Simulation summary

Calculations on a complex of a vacant C site and an O dopant on a C site (Va_C–O_C) in 4H-CSi in P6_3mc, hexagonal (in the lowest form on its migration path) with r²SCAN (remark: a rival form or path lies close; not checked against measurements) yield a lowest principal value of the force dipole tensor at defect charge q = +2, Fermi level at the top of the valence band (positive when it dilates the crystal) of -26.5 eV, an elastic dipole tensor, middle principal component, q = +2, E_F at VBM, positive if the defect expands the lattice of -2.1 eV and a largest principal value of the elastic dipole tensor in charge state +2 with the Fermi level at the VBM (positive for lattice expansion) of 22.3 eV. Calculations on a Ga atom (with a share of the trapped electrons; neighbours O at 1.88, 1.97, 2.16 and 2.35 Å; nearest metal Zn at 2.65 Å; 1.62 Å from the defect) at an O vacancy (charge 0; the missing O was bonded to 1 In, 1 Ga and 1 Zn; nearest metals Ga at 1.6 Å, Zn at 1.6 Å, In at 2.0 Å, In at 3.5 Å and Ga at 3.6 Å) in amorphous In-Ga-Zn oxide (In:Ga:Zn = 2:1:2) with HSE06 on r2SCAN geometries (remark: such values missed their lab check; a learned potential made the glass; the sign means little, as η is near 1) yield a ⁷¹Ga NMR quadrupolar coupling parameter C_Q of 23.0 MHz and an electric field gradient asymmetry parameter of 0.98. With ωB97M-V//ωB97X-D3(BJ), we obtain for the gas-phase reaction Mo(MeCp)(CO)(NO) + B(OH)(OSiH3)2 → MoH(OB(OSiH3)2)(MeCp)(CO)(NO) (second reactant: a molecular model of boron's hydroxyl; surface modeled: silica) (remark: not checked against measurements) a Δ‡H at 298 K (singlet PES, referenced to separated reactants) of -7.0 kJ mol⁻¹. Calculations on Si on Ti's site paired with one Ti vacancy in Ti5Si3 in P63/mcm with r²SCAN (remark: not checked against measurements; a lower path may exist; uses lower magnetic states in which it wasn't relaxed) yield a ΔV_m for basal-plane hops of 10.7 Å3, a Vineyard attempt frequency in the basal plane of 5.0 THz and a magnitude of the imaginary frequency at the saddle point for basal-plane migration of 3.1 THz.